First-principles data

When Ba₃Ag₄Al₄ [I-43m, #217] is calculated with DFT (r2SCAN), the interband ε2 (3 eV) is 10 and the interband ε2 (5 eV) is 3.3.
When In2Te3 [P-3m1] is calculated with r2SCAN+rVV10, the plasma frequency is 2.75 eV, the rms Fermi velocity is 4.96 ×10⁵ m/s, the resistivity times mean free path is 35.7 ×10⁻¹⁶ Ω m², the lowest plasma frequency is 2.54 eV, the highest plasma frequency is 3.13 eV and the resistivity times mean free path along best axis is 24.4 ×10⁻¹⁶ Ω m².
We ran DFT (r2SCAN) on scheelite-type hafnium(IV) silicate and found that its gap slope with pressure is 15.5 meV/GPa, its calculated gap slope with log volume is -3.92 eV, its calculated least direct gap slope with log volume is -3.06 eV and its hydrostatic bulk modulus is 254 GPa.
When Gd₃InO₆ [Cmc2₁, #36] is calculated with DFT (r2SCAN), the electron effective mass is 0.50 m_e.
When SnSbBS4 [P21] is calculated with r2SCAN + SOC, the valence spin splitting is 5 meV and the conduction spin splitting is 23 meV.
We ran DFT (r2SCAN) on RbCoOsP2 [I-4m2] and found that its nearest neighbours (Co–P) is 2.27 Å, its nearest neighbours (Os–P) is 2.27 Å and its nearest neighbours (Rb–P) is 3.51 Å.
When KNaS3 [Cmc21] is calculated with r2SCAN+rVV10, the electron mass (along a) is 0.29 m_e, the electron mass (along c) is 0.61 m_e and the electron mass (along b) is 10 m_e.
We ran DFT (r2SCAN) on KYTi2O6 [C2/c] and found that its electron density of states mass is 9.3 m_e, its effective density of conduction states at 300 K is 7.2e+20 per cm³, its distance to the next conduction band is 0.00 eV, its hole mass is 3.0 m_e, its hole density of states mass is 2.7 m_e and its effective density of valence states at 300 K is 1.1e+20 per cm³.
We ran r2SCAN+rVV10 on Ca₂SiSe₄ [Ama2, #40] and found that its field gradient Vzz (Si) is 0.54 ×10²¹ V/m² and its field gradient's asymmetry (Si) is 0.93.
When LaCu₃Al₂ [Cmcm, #63] is calculated with DFT (r2SCAN), the states at the Fermi level per eV per atom of its element (La 5d) is 0.86, the states at the Fermi level per eV per atom of its element (La 4f) is 0.092, the states at the Fermi level per eV per atom of its element (Cu 3d) is 0.096 and the states at the Fermi level per eV per atom of its element (Al 3p) is 0.41.
We ran DFT (r2SCAN) on BaPd₃Si₂ [P6/mmm, #191] and found that its calculated band gap is 0.00 eV.
When BaSc2Te4 [Pnma] is calculated with r2SCAN+rVV10, the volume is 31.9 Å³/atom.
When Ba₃Pt₄Zn₇ [C2/m, #12] is calculated with DFT (r2SCAN), the resistivity times mean free path along worst axis is 49.6 ×10⁻¹⁶ Ω m².
We ran DFT (r2SCAN) on Mn₂Pt₈Zn [C2/m, #12] and found that its states at the Fermi level is 0.71 per eV per atom.
When Sr₂ZrIrO₆ [I4/m, #87] is calculated with DFT (r2SCAN), the plasma frequency is 1.97 eV, the rms Fermi velocity is 2.41 ×10⁵ m/s, the resistivity times mean free path is 32.3 ×10⁻¹⁶ Ω m², the lowest plasma frequency is 1.90 eV, the highest plasma frequency is 2.00 eV and the resistivity times mean free path along best axis is 31.4 ×10⁻¹⁶ Ω m².
We ran DFT (r2SCAN) on CsTlRu2O8 [C2/m] and found that its nearest neighbours (Ru–O) is 1.72 Å, its nearest neighbours (Tl–O) is 2.75 Å and its nearest neighbours (Cs–O) is 3.09 Å.